Simulation summary

[LAK on r²SCAN geometries] amorphous InGaZnO4 (cooled at 3 K/ps), Ga atom (bonded to 4 O; to 5 O without the defect; 3.74 Å from the defect) at an O vacancy holding one H (charge +1; as H on metal; the missing O was bonded to 2 Ga and 2 Zn; nearest metals Zn at 1.6 Å, Zn at 2.2 Å, Ga at 2.3 Å, Ga at 2.6 Å and Ga at 3.5 Å) (remark: such values missed their lab check; a learned potential made the glass; the sign means little, as η is near 1): C_Q (e²qQ/h) of ⁷¹Ga = -16.7 MHz
[HSE06 on r²SCAN geometries] amorphous 3:2:1 indium-gallium-zinc oxide, Ga atom (bonded to 4 O at 1.81 to 1.86 Å), defect-free quenched configuration #1 (remark: such values missed their lab check; a learned potential made the glass): C_Q (e²qQ/h) of ⁷¹Ga = 12.0 MHz
[LAK on r²SCAN geometries] amorphous In-Ga-O with In:Ga = 1:1, Ga atom (bonded to 4 O; 2.82 Å from the defect) at interstitial H (charge -1; as a hydroxyl; nearest metals Ga at 2.5 Å, In at 2.7 Å, Ga at 2.8 Å, In at 3.1 Å and Ga at 3.3 Å) (remark: such values missed their lab check; a learned potential made the glass; it may ionize in a larger cell; metals trap two of the electrons, and in HSE06 such forms are almost never as stable as charge +1; includes a lasting rearrangement of the glass): C_Q (e²qQ/h) of ⁷¹Ga = -9.0 MHz
[HSE06 on r²SCAN geometries] amorphous Ga-Zn oxide (Ga:Zn = 5:1), Ga atom (bonded to 4 O; 3.32 Å from the defect) at interstitial H (charge +1; as a hydroxyl; nearest metals Ga at 2.4 Å, Zn at 2.4 Å, Ga at 2.6 Å, Ga at 3.1 Å and Ga at 3.2 Å) (remark: such values missed their lab check; a learned potential made the glass): C_Q (e²qQ/h) of ⁷¹Ga = -18.2 MHz
[LAK on r²SCAN geometries] amorphous Ga-Zn-O with Ga:Zn = 2:1, Ga atom (bonded to 4 O; 3.78 Å from the defect) at interstitial H (charge -1; as a hydroxyl; nearest metals Ga at 2.5 Å, Ga at 2.5 Å, Zn at 2.9 Å, Ga at 3.0 Å and Ga at 3.2 Å) (remark: such values missed their lab check; a learned potential made the glass; metals trap two of the electrons, and in HSE06 such forms are almost never as stable as charge +1; includes a lasting rearrangement of the glass): C_Q (e²qQ/h) of ⁷¹Ga = 24.7 MHz
[DFT (r2SCAN)] amorphous 1:3:6 indium-gallium-zinc oxide, Ga atom (bonded to 4 O at 1.82 to 1.91 Å), defect-free quenched configuration #3 (remark: such values missed their lab check; a learned potential made the glass): C_Q (e²qQ/h) of ⁷¹Ga = 14.3 MHz, electric field gradient asymmetry parameter = 0.21
[LAK on r²SCAN geometries] amorphous 1:2:1 indium-gallium-zinc oxide, Ga atom (bonded to 5 O at 1.90 to 2.02 Å), defect-free quenched configuration #4 (remark: such values missed their lab check; a learned potential made the glass): C_Q (e²qQ/h) of ⁷¹Ga = -13.9 MHz
[LAK on r²SCAN geometries] amorphous In-Ga oxide (In:Ga = 1:2), Ga atom (neighbours O at 1.89, 1.91, 2.04, 2.05 and 2.09 Å; nearest metal Ga at 3.02 Å; 3.66 Å from the defect) at interstitial H (charge +1; as a hydroxyl; nearest metals Ga at 2.4 Å, In at 2.5 Å, Ga at 2.6 Å, In at 2.7 Å and Ga at 2.8 Å) (remark: such values missed their lab check; a learned potential made the glass): C_Q (e²qQ/h) of ⁷¹Ga = 26.5 MHz, electric field gradient asymmetry parameter = 0.24
[HSE06 on r²SCAN geometries] amorphous 2:2:1 indium-gallium-zinc oxide, Ga atom (bonded to 4 O at 1.81 to 1.88 Å) (the higher in coupling of 2 such), defect-free quenched configuration #6 (remark: such values missed their lab check; a learned potential made the glass; the sign means little, as η is near 1): C_Q (e²qQ/h) of ⁷¹Ga = 14.7 MHz
[DFT (r2SCAN)] amorphous 1:3:2 indium-gallium-zinc oxide, Ga atom (bonded to 4 O at 1.83 to 1.87 Å), defect-free quenched configuration #4 (remark: such values missed their lab check; a learned potential made the glass): C_Q (e²qQ/h) of ⁷¹Ga = -12.6 MHz, electric field gradient asymmetry parameter = 0.34
[DFT (r2SCAN)] amorphous In-Ga oxide (In:Ga = 3:1), Ga atom (neighbours O at 1.80, 1.85, 1.88 and 1.89 Å; nearest metal In at 2.96 Å; 2.99 Å from the defect) at an O vacancy (charge +2; the missing O was bonded to 2 In and 1 Ga; nearest metals In at 2.4 Å, In at 2.5 Å, Ga at 3.0 Å, In at 3.2 Å and Ga at 3.4 Å) (remark: such values missed their lab check; a learned potential made the glass): C_Q (e²qQ/h) of ⁷¹Ga = 29.0 MHz, electric field gradient asymmetry parameter = 0.48
[DFT (r2SCAN)] amorphous 4:2:3 indium-gallium-zinc oxide, Ga atom (with a share of the trapped electrons; neighbours O at 1.85, 1.90 and 1.95 Å; nearest metal In at 2.61 Å; 2.29 Å from the defect) at interstitial H (charge -1; as a hydroxyl; nearest metals Zn at 2.3 Å, Ga at 2.3 Å, Zn at 2.6 Å, Zn at 2.7 Å and In at 2.7 Å) (remark: such values missed their lab check; a learned potential made the glass; metals trap two of the electrons, and in HSE06 such forms are almost never as stable as charge +1; the sign means little, as η is near 1): C_Q (e²qQ/h) of ⁷¹Ga = -19.3 MHz, electric field gradient asymmetry parameter = 0.95
[HSE06 on r²SCAN geometries] non-crystalline Ga2O3, Ga atom (bonded to 4 O and 1 H; to 5 O without the defect; 1.92 Å from the defect) at an O vacancy holding one H (charge +1; as H on metal; the missing O was bonded to 4 Ga; nearest metals Ga at 1.8 Å, Ga at 2.1 Å, Ga at 2.2 Å, Ga at 2.3 Å and Ga at 3.4 Å) (remark: such values missed their lab check; a learned potential made the glass): C_Q (e²qQ/h) of ⁷¹Ga = 15.3 MHz
[DFT (r2SCAN)] amorphous 3:1:2 indium-gallium-zinc oxide, Ga atom (bonded to 5 O; 3.66 Å from the defect) at interstitial H (charge -1; as H on metal; nearest metals In at 1.7 Å, Zn at 2.4 Å, Zn at 2.4 Å, Zn at 2.5 Å and In at 2.8 Å) (remark: such values missed their lab check; a learned potential made the glass; usually not the lowest form at this charge; the sign means little, as η is near 1): C_Q (e²qQ/h) of ⁷¹Ga = 9.6 MHz, electric field gradient asymmetry parameter = 0.91
[HSE06 on r²SCAN geometries] amorphous In-Ga-Zn oxide (In:Ga:Zn = 1:1:2), Ga atom (neighbours O at 1.81, 1.84 and 1.85 Å; H at 1.66 Å; nearest metal Zn at 2.98 Å; 1.66 Å from the defect) at an O vacancy holding one H (charge +1; as H on metal; the missing O was bonded to 1 Ga and 2 Zn; nearest metals Ga at 1.8 Å, Zn at 2.0 Å, Zn at 2.5 Å, Zn at 3.5 Å and Zn at 3.7 Å) (remark: such values missed their lab check; a learned potential made the glass): C_Q (e²qQ/h) of ⁷¹Ga = -12.8 MHz, electric field gradient asymmetry parameter = 0.62
[LAK on r²SCAN geometries] amorphous 2:1:1 indium-gallium-zinc oxide, Ga atom (bonded to 4 O at 1.84 to 1.93 Å), defect-free quenched configuration #6 (remark: such values missed their lab check; a learned potential made the glass): C_Q (e²qQ/h) of ⁷¹Ga = 21.4 MHz
[DFT (r2SCAN)] amorphous Ga-Zn-O with Ga:Zn = 1:5, Ga atom (bonded to 4 O; 2.66 Å from the defect) at an O vacancy (charge +2; the missing O was bonded to 1 Ga and 3 Zn; nearest metals Zn at 2.3 Å, Zn at 2.4 Å, Ga at 2.7 Å, Zn at 2.7 Å and Zn at 3.2 Å) (remark: such values missed their lab check; a learned potential made the glass): C_Q (e²qQ/h) of ⁷¹Ga = 22.3 MHz, electric field gradient asymmetry parameter = 0.80
[LAK on r²SCAN geometries] amorphous In-Ga oxide (In:Ga = 1:5), Ga atom (bonded to 5 O at 1.85 to 2.06 Å), defect-free, quenched sample 2 (remark: such values missed their lab check; a learned potential made the glass): C_Q (e²qQ/h) of ⁷¹Ga = -20.3 MHz
[HSE06 on r²SCAN geometries] amorphous In-Ga-Zn oxide (In:Ga:Zn = 1:4:1), Ga atom (bonded to 4 O at 1.84 to 1.88 Å), defect-free, quenched sample 1 (remark: such values missed their lab check; a learned potential made the glass): C_Q (e²qQ/h) of ⁷¹Ga = 8.8 MHz
[HSE06 on r²SCAN geometries] amorphous 2:1:2 indium-gallium-zinc oxide, Ga atom (bonded to 5 O at 1.90 to 1.99 Å), defect-free quenched configuration #4 (remark: such values missed their lab check; a learned potential made the glass; the sign means little, as η is near 1): C_Q (e²qQ/h) of ⁷¹Ga = -8.3 MHz
[HSE06 on r²SCAN geometries] amorphous In-Ga-Zn oxide (In:Ga:Zn = 10:1:1), Ga atom (bonded to 4 O at 1.82 to 1.89 Å), defect-free, quenched sample 1 (remark: such values missed their lab check; a learned potential made the glass): C_Q (e²qQ/h) of ⁷¹Ga = -21.7 MHz